## Co1 Pd1(10-10) surface (space group #166), 3.8 Å thick
MEAM (force field) results
surface energy: 1.90 J/m2

## CuPt-ordered InGaAs2 (space group R3m), Si substituting for As (next to 1 Ga and 3 In), 1 in 14
LDA results
computed gap between filled and empty levels: 0.000 eV

## Ti4CN3 (space group P4/mmm), neutral N-on-C antisite, 32-atom cell
LAK results
density of states within about 0.4 eV of the Fermi level: 0.363 states/eV per atom

## LiSiNO (space group Pca21), (100) surface, 7.9 Å film
GGA-PBE results
surface energy: 1.51 J/m2